First-principles data

bare TiN(100), H2 adsorbed on a full inhibitor layer of benzenethiol (bound by PhSH → C6H5S* + ½ H2; 2.8 per nm²), 1.78 nm² cell, gas at 10 Pa; transition-state theory on optB88-vdW//r2SCAN+rVV10 (remark: r2SCAN+rVV10 missed its lab check on layers' densities and losses); log10 of the equilibrium fractional coverage by the intact molecule, ignoring reactions (250 °C): -9.2
a-HfO2 (6.7 OH/nm²), reaction O-H* + HfCpCl3 → O-Hf(C5H5)Cl2* + HCl (HfCpCl3 = trichloro(cyclopentadienyl)hafnium) at a full inhibitor layer of aniline (bound by aniline + OH* → C6H6N* + H2O; 4.2 per nm²), less one molecule per cell,, cell footprint 1.19 nm², gas pressure set to 10 Pa; transition-state theory on ωB97M-V//r2SCAN+rVV10 (remark: not checked against measurements; from a constrained structure, not a true saddle; one patch of a glass that a learned potential made; other bonds change too; the true top may be higher; with estimated vibrations); log10 of the net rate per site in s⁻¹, ignoring competing reactions (150 °C): -4.5; log10 of the net rate per site in s⁻¹, ignoring competing reactions (250 °C): -4.2; log10 of the net rate per site in s⁻¹, ignoring competing reactions (350 °C): -4.0
a-SiO2 (4.1 OH/nm²), reaction [C8H18O3P]* + Ru(tmm)(CO)3 → [C8H18O3P]Ru(tmm)(CO)2* + CO (Ru(tmm)(CO)3 = tricarbonyl(trimethylenemethane)ruthenium) at a full inhibitor layer of octylphosphonic acid (bound by OctPO3H2 + OH* → PC8H18O3* + H2O; 4.1 per nm²), cell footprint 1.45 nm², gas pressure set to 10 Pa; transition-state theory on rev-vdW-DF2//r2SCAN+rVV10 (remark: not checked against measurements; from a constrained structure, not a true saddle; one patch of a glass that a learned potential made; the slab has a lower form; with estimated vibrations); Arrhenius activation energy of the reaction from the adsorbed state (250 °C): 4.44 eV; log10 of the rate constant of the reaction from the adsorbed state in s⁻¹ (250 °C): -30.9; log10 of the reaction probability per collision (250 °C): -44.7
bare W(110) surface, reaction [C6H6N]* + HfCl4 → Cl* + [C6H6N]HfCl3* at a full inhibitor layer of aniline (bound by aniline → C6H6N* + ½ H2; 2.7 per nm²), cell footprint 1.48 nm², gas pressure set to 10 Pa; transition-state theory on r2SCAN+rVV10 (remark: not checked against measurements; from a constrained structure, not a true saddle; with estimated vibrations); log10 of the reverse rate constant in s⁻¹ (250 °C): 8.0; log10 of the forward rate per site in s⁻¹, ignoring the reverse reaction (250 °C): 4.1
bare Ru(0001) surface, HfCl4 adsorbed on a full inhibitor layer of imidazole (bound by imidazole → C3H3N2* + ½ H2; 4.4 per nm²), supercell area of 1.57 nm²; r2SCAN+rVV10 (remark: not checked against measurements); molecular adsorption energy (negative if bound): -1.62 eV
bare Cu(111) surface, bis(cyclopentadienyl)dimethylhafnium adsorbed on a full inhibitor layer of butanethiol (bound by BuSH → C4H9S* + ½ H2; 6.1 per nm²), less one molecule per cell,, cell footprint 1.48 nm², gas pressure set to 10 Pa; transition-state theory on rev-vdW-DF2//r2SCAN+rVV10 (remark: not checked against measurements; with estimated vibrations); log10 of the equilibrium fractional coverage by the intact molecule, ignoring reactions (250 °C): -9.9